With ωB97X-D3(BJ), we obtain for the gas-phase protolysis ZrClI3 + HI → ZrI4 + HCl a reaction entropy ΔSr (298 K, 1 bar) of -18.6 J/(mol K) and a ΔZPE of reaction of 2.2 kJ mol⁻¹.
With ωB97X-D3(BJ), we obtain for the bimolecular gas-phase exchange ReF6 + AlI3 → ReF5I + AlFI2 a reaction entropy ΔSr (298 K, 1 bar) of 17.1 J/(mol K) and a ΔZPE of reaction of 2.0 kJ mol⁻¹.
With ωB97X-D3(BJ), we obtain for the protonolysis reaction SiH3N(CH3)2(g) + (CH3)3CNH2(g) → SiH3NHC(CH3)3(g) + HN(CH3)2(g) a reaction entropy ΔSr (298 K, 1 bar) of -3.0 J/(mol K) and a ΔZPE of reaction of 0.9 kJ mol⁻¹.
Calculations on the reaction of YCl3 with Si2Cl6 to form Y(SiCl3)Cl2 and SiCl4 in the gas phase with ωB97X-D3(BJ) (remark: a species has a lower isomer; an atom bridges the metal and another atom in the product) yield a reaction entropy ΔSr (298 K, 1 bar) of 7.0 J/(mol K) and a ΔZPE of reaction of -0.7 kJ mol⁻¹.